## rhombohedral MnCo₃Si₄ (manganese cobalt silicide) [R3]
r2SCAN results
net spin moment: 0.3 μ_B/atom

## orthorhombic Na₃Ag₂In₉ intermetallic [Immm]
r2SCAN results
net spin moment: 0.0 μ_B/atom

## CdSnTeO6 [P312]
r2SCAN results
maximum directional lattice thermal conductivity at room temperature from the Boltzmann transport equation with r2SCAN: 9.41 W/mK
r2SCAN isotope effect P = (κ_pure − κ_nat)/κ_nat on the lattice thermal conductivity at room temperature: 2.08 %

## monoclinic Mg₂CdSe₃ (magnesium cadmium selenide) [Cc]
G0W0@r²SCAN (with r²SCAN's spin-orbit coupling added) results
theoretical lowest direct energy gap at the G0W0 level including spin–orbit interaction: 3.43 eV
theoretical energy of the minimum direct gap above Eg in G₀W₀ with SO coupling: 0.00 eV